Computed values

Calculations on monoclinic LaYO3 in P2_1/m with HSE12s yield a calculated band gap of 5.7 eV. Calculations on InSbV2O8 in P2 with LDA yield a calculated band gap of 2.0 eV. Calculations on monoclinic YTiN2 in C2/m with HISS yield a calculated band gap of 0.0 eV. Calculations on monoclinic SrScTe3 in C2/m with PBEsol yield a calculated band gap of 1.1 eV.